Computed values

compound & system & method & mean d_O-Zn to the surface prior to the kick [Å] & Bader effective charge of the struck oxygen atom before momentum transfer [e] & average QTAIM charge of the Zn atoms directly bonded to it before the impulse [e] \\
\hline
bare wz-ZnO(10-10) & recoil ejection of O from the surface, recoil of the topmost O atom (3 O-Zn bonds to the surface) at 50° to the outward normal, random open azimuth, 1.34 nm² supercell at 0 K & DFT-r2SCAN & 1.89 & -1.22 & 1.25 \\